Task: estimate the r²SCAN result for monoclinic NaBC₇ (space group Pm).
Answer: average surface energy of the equilibrium crystal shape 0.68 J m-2, dominant facet family's share of the equilibrium crystal shape (ECS) area 82 % and flatness of the Wulff construction 9.79